Calculated properties

We ran rigid-ion Morse (force field) on MgZn₂O₃ [P3m1] (-3% biaxial strain in the (0001) plane, other dimensions held) and found that its energy relative to the unstrained cell is 23.59 meV/atom and its mean in-plane stress, positive in tension is -11.48 GPa.
We ran PBEsol on CuInW₂O₈ [C2/c] (-1% biaxial strain in the (001) plane) and found that its energy relative to the unstrained cell is 1.638 meV/atom and its mean in-plane stress, positive in tension is -2.015 GPa.
We ran PET-OMat-S (machine-learned potential) on CuTiO₂ [R3̄m] (+4.5% biaxial strain in the (0001) plane, other dimensions held) and found that its energy relative to the unstrained cell is 33.53 meV/atom and its mean in-plane stress, positive in tension is 9.564 GPa.
When Mo2Ga5 [P4/mbm] (+3.6% shear strain between [100] and [001]) is calculated with SevenNet-0 (machine-learned potential), the energy relative to the unstrained cell is -9.792 meV/atom and the shear stress is -0.096 GPa.
We ran rev-vdW-DF2 on WMoSeTe3 [P3m1] (+1% biaxial strain in the (0001) plane) and found that its energy relative to the unstrained cell is 2.338 meV/atom and its mean in-plane stress, positive in tension is 1.597 GPa.
When Pb5S2Se3 [R-3m] (+1.5% uniaxial strain along [11-20]) is calculated with LDA, the energy relative to the unstrained cell is 1.219 meV/atom and the uniaxial stress, positive in tension is 1.003 GPa.
When Rb₂GeS₃ [C2/m] (+3% biaxial strain in the (001) plane) is calculated with PET-OMat-S (machine-learned potential), the energy relative to the unstrained cell is 4.558 meV/atom and the mean in-plane stress, positive in tension is 0.696 GPa.
We ran PET-MAD-S 1.6 (machine-learned potential) on Li₂GaAlO₄ [C2/m] (+2% biaxial strain in the (001) plane) and found that its energy relative to the unstrained cell is 5.610 meV/atom and its mean in-plane stress, positive in tension is 5.117 GPa.